amorphous gallium-zinc oxide (2:1 Ga:Zn), Ga atom (neighbours O at 1.83, 1.88 and 1.90 Å; H at 1.56 Å; nearest metal Ga at 3.00 Å; 1.56 Å from the defect) at interstitial H (charge -1; as H on metal; nearest metals Ga at 1.6 Å, Ga at 2.7 Å, Zn at 3.0 Å, Zn at 3.0 Å and Ga at 3.1 Å)
functional: HSE06 ΔSCF on r²SCAN geometries
remark: not checked against measurements; a learned potential made the glass; usually not the lowest form at this charge; without the cell's charged background, about 0.2 eV higher per unit of positive charge
Ga 2p core-level shift (CLS) from the mean Ga binding energy in the pristine film: -0.51 eV